At the r2SCAN+U level, monoclinic Bi$_5$Fe$_2$O$_{12}$ [#12] shows an electron effective mass of 4.10 m₀. At the r2SCAN+U level, trigonal NaPbCrF$_6$ [#163] shows an electron effective mass of 2.40 m₀. At the r²SCAN level, KPd2F5 [Pnma] shows an electron effective mass of 12.00 m₀. At the r²SCAN level, cubic Ca$_8$N$_4$S [#216] shows an electron effective mass of 1.70 m₀. According to r2SCAN+rVV10, Ba2Na3S6U [C2/m] has an electron effective mass of 11.00 m₀. According to r²SCAN, rhombohedral BaMg$_2$(PO$_4$)$_2$ [#148] has an electron effective mass of 0.45 m₀. According to r²SCAN, orthorhombic Ge(PO$_4$)F [#62] has an electron effective mass of 0.51 m₀. At the r2SCAN+U+rVV10 level, monoclinic K$_2$Co(C$_2$O$_4$)$_2$·6H$_2$O [#14] shows an electron effective mass of 4.40 m₀. According to r²SCAN, monoclinic AgVS$_2$ [#12] has an electron effective mass of 4.40 m₀. At the r2SCAN+U level, TlNiCo3O8 [C2/m] shows an electron effective mass of 0.97 m₀. According to r2SCAN+rVV10, monoclinic Na$_3$NdTm$_2$Se$_6$ [#12] has an electron effective mass of 0.50 m₀. At the r2SCAN+U level, monoclinic Ca$_2$MnTaO$_6$ [#11] shows an electron effective mass of 1.90 m₀. At the r2SCAN+rVV10 level, monoclinic ordered Cs$_{0.5}$K$_{0.5}$TlCl$_2$ [#10] shows an electron effective mass of 0.53 m₀. According to r2SCAN+rVV10, triclinic C$_{12}$H$_{11}$F$_3$N$_6$ [#2] has an electron effective mass of 15.00 m₀. According to r2SCAN+U, Zn2FeSbO6 [R3] has an electron effective mass of 4.80 m₀. At the r2SCAN+rVV10 level, monoclinic PdAl$_2$Cl$_8$ [#14] shows an electron effective mass of 19.00 m₀.